the triclinic C2H8Br3CuNO (001) surface (space group P-1, No. 2) (outermost layer Br, subsurface H and Cu, from the bulk band edges) was studied in DFT-HSE06, where its ionization potential equals 7.3 eV. the tetragonal Mn2ZnF6 (100) surface (space group P4_2/mnm, No. 136) (outermost layer 3 F, subsurface ZnMn2, from the bulk band edges) was studied in DFT-HSE06, where its ionization potential equals 8.0 eV. the monoclinic Ti2ThO6 (111) surface (space group C2/c, No. 15) (outermost layer O, subsurface O and TiO2, from the bulk band edges) was studied in DFT-r2SCAN, where its ionization potential equals 7.2 eV. Within DFT-HSE06, the monoclinic SnHgAg2Se2S2 (001) surface (space group C2, No. 5) (outermost layer half a layer of Hg, subsurface Se, from the bulk band edges) is found to have an ionization potential of 5.8 eV. The (101) surface of UO2(SeO3) (space group P21/m) (ending in 2 O over 2 O and O, from the bulk band edges) was studied in DFT-HSE06, where its ionization potential equals 8.6 eV. The (001) surface of CaCrF5 (space group C2/c) (ending in half a plane of CaF over F, from the bulk band edges) was studied in r2SCAN+U, where its ionization potential equals 7.1 eV. Within r2SCAN+U, the cubic VTiF6 (210) surface (space group Fm-3m, No. 225) (outermost layer F (out of TiVF4), subsurface half a layer of F, TiVF3 (out of TiVF4) and 2 F, from the bulk band edges) is found to have an ionization potential of 5.5 eV. the orthorhombic AgLaSrSeS2 (010) surface (space group Cmcm, No. 63) (outermost layer Sr, subsurface 2 S, from the bulk band edges) was studied in DFT-HSE06, where its ionization potential equals 4.1 eV. the cubic Ca3PI3 (110) surface (space group I4_132, No. 214) (outermost layer half a layer of Ca2I4, subsurface PI3, from the bulk band edges) was studied in DFT-HSE06, where its ionization potential equals 5.6 eV. the trigonal PdZnSrF6 (10-11) surface (space group P312, No. 149) (outermost layer F, subsurface F and Zn, from the bulk band edges) was studied in DFT-r2SCAN, where its ionization potential equals 7.0 eV. Within DFT-HSE06, the orthorhombic MoMnTeO6 (013) surface (space group P2_12_12, No. 18) (outermost layer half a layer of O, subsurface half a layer of Te, O (out of MnO2), half a layer of O, Mo, half a layer of O, half a layer of O, half a layer of O, MnO (out of MnO2), half a layer of Te, MnO2, half a layer of O and Mo, from the bulk band edges) is found to have an ionization potential of 6.7 eV. the cubic Sn2Ag3Ge3P6 (211) surface (space group I-43m, No. 217) (outermost layer Ag, subsurface 2 Sn, P, 2 P and Ge2P4, from the bulk band edges) was studied in DFT-HSE06, where its ionization potential equals 5.3 eV. Within DFT-r2SCAN, the (100) surface of LiSrBS3 (space group Pnma) (ending in half a plane of Li over S, from the bulk band edges) is found to have an ionization potential of 5.4 eV. the tetragonal Zr3HfO8 (001) surface (space group I-42m, No. 121) (outermost layer 2 O, subsurface 2 Zr, from the bulk band edges) was studied in DFT-HSE06, where its ionization potential equals 8.9 eV. Within DFT-r2SCAN, the orthorhombic Ta2Sr2O7 (010) surface (space group Cmcm, No. 63) (outermost layer Sr, subsurface 2 O, from the bulk band edges) is found to have an ionization potential of 6.7 eV. the orthorhombic K2Te3 (100) surface (space group Pnma, No. 62) (outermost layer Te, subsurface K2Te, from the bulk band edges) was studied in DFT-HSE06, where its ionization potential equals 5.2 eV.